Calculated properties

At the r2SCAN meta-GGA level, Hf2CaO5 [P21/c] shows a bulk modulus B0 of 196 GPa. At the r2SCAN meta-GGA level, the (3-1-21) surface of Fe4Ge3Si [R3] shows a surface energy γ of 1.31 J m-2. According to r²SCAN+rVV10, InSiPS2 [P3m1] has a magnetization M of 0.00 Bohr magnetons per atom. According to r²SCAN+U, MoLiO3 [Cc] has a mass per unit volume of 4.90 g cm⁻³ and a formation energy ΔEcp relative to the most competing phases of 91 meV per atom.